DFT results

r2SCAN gives Au₃NbS₂Se₂ (space group Cmm2, #35) (remark: without LO-TO splitting) a top zone-centre optical mode of 370 cm⁻¹. MACE-MPA-0 (machine-learned potential) gives TaCo₅Zn₄ (space group P4/mmm, #123) (remark: without LO-TO splitting) a top zone-centre optical mode of 226 cm⁻¹. MACE-MPA-0 (machine-learned potential) gives IrCr₂SbO₈ (space group Cmmm, #65) (remark: without LO-TO splitting) a top zone-centre optical mode of 725 cm⁻¹. PBEsol predicts that TlLaIn₂Cl₆ (space group R3, #146) (remark: without LO-TO splitting) has a top zone-centre optical mode of 244 cm⁻¹. PBEsol gives CuSbTe₃ (space group Cmc2₁, #36) (remark: without LO-TO splitting) a top zone-centre optical mode of 189 cm⁻¹. MACE-MPA-0 (machine-learned potential) predicts that OsGaO4 (space group P21/c) (remark: without LO-TO splitting) has a top zone-centre optical mode of 658 cm⁻¹. MACE-MPA-0 (machine-learned potential) gives AgLiCdSiS₄ (space group I-4, #82) (remark: without LO-TO splitting) a top zone-centre optical mode of 471 cm⁻¹. PET-OMAD-S (machine-learned potential) gives In₂Al₄N₃As₃ (space group Cm, #8) (remark: without LO-TO splitting) a top zone-centre optical mode of 649 cm⁻¹. PBEsol predicts that LaCuO₃ (space group Ama2, #40) (remark: without LO-TO splitting) has a top zone-centre optical mode of 650 cm⁻¹. PBEsol predicts that CsAuO (space group Cmcm, #63) (remark: without LO-TO splitting) has a top zone-centre optical mode of 530 cm⁻¹. SevenNet-0 (machine-learned potential) predicts that Mg₂HgCdTe₄ (space group P3m1, #156) (remark: without LO-TO splitting) has a top zone-centre optical mode of 245 cm⁻¹. HSE06 gives LaOs2Zn2C (space group P4/mmm) (remark: without LO-TO splitting) a top zone-centre optical mode of 522 cm⁻¹. PBEsol predicts that CaTeSe₂ (space group P4mm, #99) (remark: without LO-TO splitting) has a top zone-centre optical mode of 147 cm⁻¹. SevenNet-l3i5 (machine-learned potential) predicts that Ca₄Mn₄P₄CN₃ (space group I4mm, #107) (remark: without LO-TO splitting) has a top zone-centre optical mode of 1017 cm⁻¹. MACE-MPA-0 (machine-learned potential) gives Mn₃Fe₃Ga₂ (space group Pmmm, #47) (remark: without LO-TO splitting) a top zone-centre optical mode of 234 cm⁻¹. PET-OMAD-S (machine-learned potential) predicts that BeHg₃STe₃ (space group Pmm2, #25) (remark: without LO-TO splitting) has a top zone-centre optical mode of 442 cm⁻¹. HSE06 predicts that Mg2In6N (space group Fm-3m) (remark: without LO-TO splitting) has a top zone-centre optical mode of 168 cm⁻¹. r2SCAN predicts that CuCo₃Al₂ (space group P4/mmm, #123) (remark: doubtful: it relaxed to a cell whose proportions differ from the given one's by over 8%; without LO-TO splitting) has a top zone-centre optical mode of 394 cm⁻¹. vdW-DF3-opt2 gives Ba₂BiH (space group P4/nmm, #129) (remark: without LO-TO splitting) a top zone-centre optical mode of 816 cm⁻¹. SevenNet-l3i5 (machine-learned potential) gives NaLiGeTeO₆ (space group R3, #146) (remark: without LO-TO splitting) a top zone-centre optical mode of 670 cm⁻¹. MACE-MPA-0 (machine-learned potential) gives RhCo₃Ni₂Al₆ (space group I4/mmm, #139) (remark: without LO-TO splitting) a top zone-centre optical mode of 341 cm⁻¹. SevenNet-l3i5 (machine-learned potential) gives Fe₆NO (space group R-3, #148) (remark: without LO-TO splitting) a top zone-centre optical mode of 891 cm⁻¹. PET-OMat-S (machine-learned potential) predicts that W₂Pd₃Pt₃ (space group C222, #21) (remark: without LO-TO splitting) has a top zone-centre optical mode of 212 cm⁻¹. SevenNet-0 (machine-learned potential) predicts that Co₃PO₇ (space group R3m, #160) (remark: not the ground state; without LO-TO splitting) has a top zone-centre optical mode of 885 cm⁻¹.